DFT results

At the rev-vdW-DF2 level, the band of the skeletal bend at CH bonded to two C and Hf (the 2nd highest in wavenumber of 3 such; 2 modes per cell) at the reacting site after the step O-H* + Hf(MeCp)2Me(OMe) → O-Hf(MeCp)2Me* + MeOH on hydroxylated (101) face of α-cristobalite SiO2 with 4.9 OH nm⁻² present as single silanols (1.6 nm² cell) (remark: such values missed their lab check in r2SCAN+rVV10; the product may have lower forms) shows a harmonic vibrational frequency (intensity-weighted average) of 602 cm-1. At the rev-vdW-DF2 level, the band of the O-H stretch of hydrogen-bonded OH bonded to two Zr (one mode per cell) at the reacting site after the step O-H* + HfCl4 → O-HfCl3* + HCl on hydroxylated monoclinic ZrO2(001) (bridging OH density 7.5 nm⁻²) (1.1 nm² cell) (remark: such values missed their lab check in r2SCAN+rVV10; the product may have lower forms) shows a harmonic normal-mode frequency of 3053 cm-1.